First-principles data

SrS3, (100) slab, about 13 Å thick, with tellurium in place of the outermost sulfur
functional: vdW-DF-cx
electron affinity χ: 4.04 eV

monoclinic Sr2CaTaO6 (P21/c, monoclinic)
functional: vdW-DF-cx
near-Fermi-level density of states (DOS, window half-width ≈ 0.4 eV): 0.964 states/eV per atom

cubic VCr4Al (F-43m, cubic), W_Cr center, 1/16 substitution
functional: HSE06 hybrid DFT
near-Fermi-level density of states (DOS, window half-width ≈ 0.4 eV): 0.341 states/eV per atom

SrMg2Zn2O5 (C2/m)
functional: SCAN+rVV10
remark: doubtful: it includes the strain energy of another functional's geometry
alloy formation enthalpy from the C2/m parent compounds SrMg4O5 and SrZn4O5: -24.39 meV/atom

tetragonal UIrSi3 (I4mm, tetragonal)
functional: DFT (PBEsol)
near-Fermi-level density of states (DOS, window half-width ≈ 0.2 eV): 1.378 states/eV per atom
near-EF spin polarization: 66.63 %
maximum local spin moment: 1.910 Bohr magnetons

rhombohedral Pd2NiAu (11-20) (R-3m, rhombohedral), film 8.3 angstroms in thickness
functional: SevenNet-0 (machine-learned potential)
surface energy γ: 1.32 J/m2

rhombohedral Cu3AgAl4O8 (R-3m, rhombohedral)
functional: DFT (PBEsol)
C44: 34.99 GPa
highest Gamma-point phonon wavenumber of the calculated cell: 744.2 cm⁻¹
alloy formation enthalpy from the R-3m parent compounds CuAlO2 and AgAlO2: 11.59 meV/atom
polycrystalline Poisson's ratio ν (Hill average): 0.308
longitudinal acoustic velocity (polycrystalline average): 7.201 km/s
polycrystalline transverse sound velocity: 3.791 km/s

tetragonal Ti4SnTe8 (I-4m2, tetragonal), Ti_Te⁰ center (3-fold site), supercell of 26 atoms
functional: HSE06 hybrid DFT
near-Fermi-level density of states (DOS, window half-width ≈ 0.4 eV): 0.144 states/eV per atom
near-EF spin polarization: 31.76 %
M_tot per cell: 10.04 Bohr magnetons
maximum local spin moment: 1.758 Bohr magnetons

orthorhombic La3Cu (100) (Imm2, orthorhombic), film 9.0 angstroms in thickness
functional: r2SCAN+SOC
workfunction: 2.85 eV

Al3PAsSb (P3m1), Ge substituting for Sb, under +2.4% of biaxial strain in the (0001) plane (on the ordered crystal's own axes), 1 in 4
functional: DFT (PBEsol)
unit cell dimension a: 4.175 Å
length of lattice vector c: 9.868 Å
mean dopant–neighbour distance over the 4 closest atoms: 2.479 Å
change in cell volume per atom: -0.296 %

orthorhombic MoPt2Si2Ge (010) (Pmc21, orthorhombic), film 9.3 angstroms in thickness
functional: TM
workfunction: 4.19 eV

delafossite PdCoO2 (R-3m, rhombohedral), C_O center, 1/14 substitution
functional: DFT (PBEsol)
ΔE_sub: 3.81 eV

rhombohedral BeZn3SeS3 (R3m, rhombohedral)
functional: r2SCAN meta-GGA
bulk modulus: 79 GPa

monoclinic Cd2SnBr6 (C2/m, monoclinic), freestanding sheet, N = 2 layers
functional: HSE06+D3
cleaving energy: 0.14 J/m2

orthorhombic NbRuRhPt (Pmmm, orthorhombic)
functional: HSE06 hybrid DFT
near-Fermi-level density of states (DOS, window half-width ≈ 0.4 eV): 0.373 states/eV per atom

hexagonal Hf3Co2Zn3 (10-10) (P-62m, hexagonal), film 11.6 angstroms in thickness
functional: HSE06 hybrid DFT
workfunction: 3.78 eV

La3Ni4Ga2 (C2/m), (010) surface, 6.3 Å film
functional: vdW-DF2
near-Fermi-level density of states (DOS, window half-width ≈ 0.2 eV): 0.874 states/eV per atom

Sr5Ca2 (C2/m), neutral O interstitial, 28-atom cell
functional: r2SCAN meta-GGA
near-Fermi-level density of states (DOS, window half-width ≈ 0.4 eV): 1.131 states/eV per atom

Nb2Ge (I4/mcm), neutral N interstitial, 24-atom cell
functional: optB88-vdW
near-Fermi-level density of states (DOS, window half-width ≈ 0.4 eV): 0.667 states/eV per atom

beta-V2O5 (P21/m, monoclinic), Ir_V center (4-fold site), 1/8 substitution
functional: rVV10
ΔE_sub: 6.79 eV

trigonal Hf3ZrN2 (P-3m1, trigonal), N_i⁰ center, 36-atom simulation cell, with respect to the elemental phases
functional: SG4
remark: doubtful: it includes the strain energy of another functional's geometry
defect formation enthalpy ΔHf: -3.73 eV

SrCa4S5 (C2/m)
functional: DFT (PBEsol)
polycrystalline transverse sound velocity: 3.695 km/s
Debye temperature from elastic constants: 427.1 K

monoclinic Nb2RuIr3 (P2/m, monoclinic)
functional: r2SCAN meta-GGA
cell volume per atom: 15.1 Å3/atom

orthorhombic Sr2HgP2 (Cmc21, orthorhombic), As_P center (8-fold site), 1/12 substitution
functional: r2SCAN meta-GGA
unit cell dimension a: 4.348 Å
cell length b: 16.63 Å
length of lattice vector c: 7.517 Å
mean dopant–neighbour distance over the 8 closest atoms: 3.107 Å
change in cell volume per atom: 0.593 %